InP (space group F$\bar{4}$3m), ordered Te-for-P substitution (1 per 8 P sites), charge-neutral In$_{8}$P$_{7}$Te cell with F$\bar{4}$3m symmetry, under [111] uniaxial tensile stress, remaining stresses zero by r²SCAN => distance between the In-P neighbours that the load stretches most (at 0% tensile strain) 2.593 Å, distance between the In-P neighbours that the load stretches most (at 1% tensile strain) 2.604 Å, distance between the In-P neighbours that the load stretches most (at 2.5% tensile strain) 2.624 Å, distance between the In-P neighbours that the load stretches most (at 5% tensile strain) 2.666 Å, distance between the In-P neighbours that the load stretches most (at 7.5% tensile strain) 2.722 Å, distance between the In-P neighbours that the load stretches most (at 10% tensile strain) 2.788 Å